rSCAN predicts that oxygen on the nitrogen site (O(N)) (site 1 of 4) in GaAl4BN6 in P3, No. 143 (1 out of 18) has a net spin magnetization integrated over the cell of 1 μ_B and a maximum local spin moment of 0.225 μ_B.

AM05 predicts that germanium on the niobium site (Ge(Nb)) in orthorhombic KNbO3 (1 out of 8) (remark: doubtful: the moment doesn't fit the electron count, so bands are partly filled on this k-mesh) has a net spin magnetization integrated over the cell of 0.555 μ_B and a maximum local spin moment of 0.057 μ_B.

WC gives substitutional beryllium (Be(Si)) (site 2 of 3) in open-framework Si (Si24) (1.67% Be doping) a net spin magnetization integrated over the cell of 0.000 μ_B and a maximum local spin moment of 0.000 μ_B.

DFT-PBEsol predicts that a neutral manganese antisite on the rubidium site (Mn(Rb)) in Rb2Mn3Se4 in Ibam, No. 72 (36-atom supercell) (remark: not the ground state) has a net spin magnetization integrated over the cell of 64 μ_B and a maximum local spin moment of 4.365 μ_B.

SCAN+rVV10 gives a neutral sulfur vacancy defect (Vac(S)) (site 3 of 3) in La3CrAlS7 in P6_3, No. 173 (24-atom supercell) a net spin magnetization integrated over the cell of 8.002 μ_B and a maximum local spin moment of 3.657 μ_B.

DD-PBE0 gives molybdenum on the indium site (Mo(In)) in WZ InP (1 out of 18) a net spin magnetization integrated over the cell of 1 μ_B and a maximum local spin moment of 0.747 μ_B.

TASK gives nitrogen on the oxygen site (N(O)) (next to 2 Bi and 1 In) in InBiO4 in P2/c, No. 13 (1 out of 16) a net spin magnetization integrated over the cell of 1 μ_B and a maximum local spin moment of 0.779 μ_B.

DFT-PBEsol gives arsenic on the oxygen site (As(O)) (site 1 of 5) in BaMgTe2O7 in Ama2, No. 40 (1 out of 28) a net spin magnetization integrated over the cell of 1 μ_B and a maximum local spin moment of 0.415 μ_B.